First-principles data

Compound	Symmetry	Case	Functional	DFT (RPBE) adsorption energy for O* [eV]	DFT (RPBE) adsorption energy for S* [eV]	Difference in energy of adsorption (O minus S) at the GGA-RPBE level [eV]
NiP	Cmc21	(100) surface	RPBE	0.44	0.15	0.29